| compound | symmetry | case | theory | remark | result |
|---|---|---|---|---|---|
| AgCsBr₂ | P4/nmm, #129 | (100) face, 10.4 Å slab | DFT-HSE06 | - | calculated band-gap energy 3.43 eV |
| Sr2ZnPAs | P21/m | (100) surface, 21.1 Å film | HISS | doubtful: it includes the strain energy of another functional's geometry | γ_surf 0.40 J m-2 |
| Sn₂Sc₂Mg | P4/mbm, #127 | neutral scandium-on-tin antisite defect (ScSn), 30-atom supercell | DFT-r2SCAN | - | density of states N(E) averaged over approximately E_F ± 0.4 eV 0.604 states/eV per atom |
| InCo₄Mn | F4̄3m, #216 | neutral vacant indium site (VIn), 24-atom supercell, referenced to the pure elements | SevenNet-0 (machine-learned potential) | - | formation energy 2.09 eV |